Zn substituting for B in Al2BP2As in I-4m2 (1 in 5) was studied in GGA-PBEsol, where its cell length a equals 3.695 Å, its cell parameter along the c axis equals 16.22 Å, its mean dopant–neighbour distance over the 4 closest atoms equals 2.442 Å and its ΔV/V (per-atom volumes) equals 2.756 %. Within HSE, the (100) surface of AgCuF3 in Pnma (5.5 Å film) (remark: doubtful) is found to have a maximum local spin moment of 0.823 μB. Within BEEF-vdW, the neutral point defect V_Ge (site 1 of 3) in strontium rhodium palladium germanide Sr2Rh3PdGe4 in P-4m2, #115 (relative to the pure elements, supercell of 30 atoms) (remark: doubtful: it includes the strain energy of another functional's geometry) is found to have a formation enthalpy of 1.11 eV. Within MACE-MPA-0 (machine-learned potential), the lanthanum scandium rhodium silicide LaScRhSi2 in I-4m2, #119 is found to have a lowest zone-center optical phonon frequency (negative if imaginary) of 110.3 1/cm. Within vdW-DF2, the (11-20) surface of Mn2Co2SiGe in P-6m2 (4.0 Å film) is found to have a magnetic moment per atom of 1.05 Bohr magnetons per atom. the cesium rhenium oxide Cs3ReO4 in I-42m, #121 was studied in TASK, where its calculated widest gap in the density of states around EF equals 2.698 eV and its calculated energy gap between occupied and unoccupied states equals 2.698 eV. A thin film exposing the (101) face of PtIn2 intermetallic (thickness ≈ 11 Å, Ga substituted for the outermost In) was studied in HSE12, where its calculated bandgap energy equals 0.00 eV. The neutral point defect V_Ir in ZrIr2Zn intermetallic in Fm-3m, #225 (simulation box of 32 atoms) was studied in GGA-PBEsol, where its density of states within about 0.4 eV of the Fermi energy equals 0.276 states/eV per atom. Within r²SCAN, Mg12Zn2InGa3 intermetallic in P-6, #174 is found to have a density of states within about 0.4 eV of the Fermi energy of 0.359 states/eV per atom and a mixing enthalpy with respect to P-62m Mg6ZnGa2 and P-62m Mg6ZnIn2 of 1.451 meV atom⁻¹. The neutral point defect V_S (site 1 of 2) in a sheet of S1 Sb2 Se1 Te1 (simulation box of 20 atoms) was studied in GGA-PBEsol, where its electron affinity χ equals 4.36 eV. Within PET-OMAD-S (machine-learned potential), the neutral point defect V_La in lanthanum zinc germanide La2ZnGe in Fm-3m, #225 (relative to the pure elements, supercell of 32 atoms) is found to have a formation enthalpy of 1.52 eV. Within r²SCAN, the point defect Zn_Ag in Ag2 Mg1 Si1 Te4 in I-42m, #121 (1 in every 8 substituted) is found to have a cell length a of 6.339 Å, a cell parameter along the c axis of 12.46 Å, a mean dopant–neighbour distance over the 4 closest atoms of 2.676 Å and a ΔV/V (per-atom volumes) of 0.020 %. the iridium tin germanide Ir12Sn3Ge in P-42m, #111 was studied in PET-OMat-S (machine-learned potential), where its GH equals 72.97 GPa, its E_Hill equals 199.6 GPa, its Γ-point frequency of the computational cell's topmost phonon branch equals 243.6 1/cm, its ν (Hill average) equals 0.368, its longitudinal sound speed in the polycrystalline material equals 4.388 km/s and its vt (polycrystal) equals 2.008 km/s. Within r²SCAN, the neutral point defect V_Ir in FeIr4Al3 intermetallic in P4/mmm, #123 (simulation box of 32 atoms) is found to have a density of states within about 0.4 eV of the Fermi energy of 0.244 states/eV per atom, a spin polarization near EF of -0.53 %, a total spin moment per cell of 17.23 μB and a maximum local spin moment of 3.468 μB. The (100) surface of V5Ru2 intermetallic in C2/m, #12 (slab thickness = 13.9 Å) was studied in r²SCAN, where its γ_surf equals 3.37 J m⁻². The (311) surface of CaF2 in Fm-3m (11.4 Å film) was studied in HSE, where its γ_surf equals 0.99 J m⁻². Measurements on CaF2 (Fm-3m) find a surface energy of 0.45 J/m² (experimental). MnFe3 in P63/mmc was studied in r²SCAN, where its cell length a equals 5.299 Å, its cell parameter along the c axis equals 4.289 Å, its volumetric mass density equals 7.084 g cm⁻³, its ⟨dNN⟩ equals 2.541 Å and its min. internuclear distance equals 2.505 Å. Within r2SCAN+SOC, the neutral point defect V_Mo (site 1 of 2) in Ta4WMo3 intermetallic in Pmmm, #47 (simulation box of 32 atoms) is found to have a density of states within about 0.4 eV of the Fermi energy of 0.803 states/eV per atom. Within r2SCAN+rVV10, GeAsF5 in P1 (remark: doubtful: two programs disagree under rev-vdW-DF2) is found to have a cell length a of 4.784 Å. Within r²SCAN, Mg3VRh4 intermetallic in P4/mmm, #123 is found to have a magnetic moment per atom of 0.06 Bohr magnetons per atom. The (100) surface of Y3Co in Pnma (3.4 Å film) was studied in GGA-PBEsol, where its ⟨dNN⟩ equals 2.663 Å, its film thickness t from the outermost nuclear positions equals 3.032 Å and its min. internuclear distance equals 2.644 Å. Within HSE, the (0001) surface of RhCu3Ga3 intermetallic in P6_3/m, #176 (slab thickness = 4.1 Å) is found to have an electron work function of 4.39 eV. Within r²SCAN, WNiIrCo in Ama2 (remark: doubtful) is found to have a bulk modulus K of 291 GPa. Within GGA-PBEsol, the neutral point defect N_i in zirconium titanium nitride ZrTiN in C2/m, #12 (simulation box of 36 atoms) is found to have a density of states within about 0.4 eV of the Fermi energy of 0.598 states/eV per atom.